amorphous HfO2 with 6.7 OH per nm², (cyclopentadienyl)tris(dimethylamido)hafnium adsorbed on a full inhibitor layer of trimethoxy(phenyl)silane (bound by SiPh(OMe)3 + H* → SiC8H11O2* + CH4O; 2.5 per nm²), less one molecule per cell,, 1.19 nm² cell, gas at 10 Pa / transition-state theory on ωB97M-V//r2SCAN+rVV10 (remark: not checked against measurements; one patch of a glass that a learned potential made; the reference layer relaxed to a lower form; with estimated vibrations) / base-10 logarithm of the equilibrium fractional coverage of the intact adsorbate at 250 °C, without reactions -4.0
clean W(110) surface, reaction Hf(MeCp)2Me(OMe) → C14H19HfO* + H* (by C-H scission; Hf(MeCp)2Me(OMe) = methoxo(methyl)bis(methylcyclopentadienyl)hafnium) at a full inhibitor layer of butanethiol (bound by BuSH → C4H9S* + ½ H2; 6.1 per nm²), less one molecule per cell,, 1.48 nm² supercell / optB88-vdW//r2SCAN+rVV10 (remark: not checked against measurements; the reference layer relaxed to a lower form) / reaction energy from the separated reactants to the adsorbed products 0.84 eV
pristine (100) surface of TiN, reaction C12H28NSi* → CH3* + C11H25NSi* at a full inhibitor layer of (dimethylamino)dimethyl(octyl)silane (bound by SiMe2(nOct)(NMe2) → SiC12H28N* + ½ H2; 1.1 per nm²), 1.78 nm² supercell / RPBE//r2SCAN+rVV10 (remark: r2SCAN+rVV10 missed its lab check on layers' densities and losses; a higher saddle may lie on the way; the saddle may be that of another motion) / energy barrier to reaction 2.26 eV
amorphous Al2O3 surface bearing 7.2 OH groups per nm², reaction O-H* + MoO2(acac)2 → O-MoO2(acac)* + Hacac (MoO2(acac)2 = bis(acetylacetonato)dioxomolybdenum) at a full inhibitor layer of acetic acid (bound by AcOH + OH* → C2H3O2* + H2O; 5.4 per nm²), 1.11 nm² supercell / HSE06-D3(BJ)//r2SCAN+rVV10 (remark: not checked against measurements; one patch of a glass that a learned potential made; the inhibitors move aside, over an unknown barrier; the reference layer relaxed to a lower form; the slab has a lower form) / energy of the transition state with respect to the separated reactants 1.78 eV / reaction energy from the separated reactants to the adsorbed products 1.04 eV / ΔE_r for non-interacting reactants going to non-interacting products 0.50 eV
amorphous SiO2 with 4.1 OH per nm², reaction O-H* + Cu(dmap)2 → O-Cu(dmap)* + Hdmap (Cu(dmap)2 = bis(1-dimethylamino-2-propoxo)copper) at a full inhibitor layer of (dimethylamino)trimethylsilane (bound by SiMe3(NMe2) + H* → SiC3H9* + C2H7N; 2.8 per nm²), less one molecule per cell,, 1.45 nm² cell / ωB97M-V//r2SCAN+rVV10 (remark: not checked against measurements; an unconfirmed saddle; one patch of a glass that a learned potential made; the slab has a lower form) / energy of the transition state with respect to the separated reactants -0.46 eV / E_a from the adsorbed state 0.80 eV
clean Cu(111) surface, reaction [C7H8N]* + Ru(EtCp)2 → EtCp* + [C7H8N]Ru(EtCp) (Ru(EtCp)2 = bis(ethylcyclopentadienyl)ruthenium) at a full inhibitor layer of p-toluidine (bound by toluidine → C7H8N* + ½ H2; 4.0 per nm²), cell footprint 1.48 nm², gas pressure set to 10 Pa / transition-state theory on rev-vdW-DF2//r2SCAN+rVV10 (remark: not checked against measurements; a higher saddle may lie on the way; a surface atom is drawn up, over an unknown barrier; an inhibitor lifts off the surface, over an unknown barrier; from a constrained structure, not a true saddle; the products lie above the transition state; with estimated vibrations) / log10 k_fwd (k_fwd in s⁻¹, adsorbed reactant) at 250 °C -24.1
clean Ru(0001) surface, (cyclopentadienyl)tris(dimethylamido)hafnium adsorbed on a full inhibitor layer of octylphosphonic acid (bound by OctPO3H2 → PC8H18O3* + ½ H2; 5.7 per nm²), cell footprint 1.57 nm², gas pressure set to 10 Pa / transition-state theory on r2SCAN+rVV10 (remark: not checked against measurements; with estimated vibrations) / base-10 logarithm of the equilibrium fractional coverage of the intact adsorbate at 250 °C, without reactions -11.3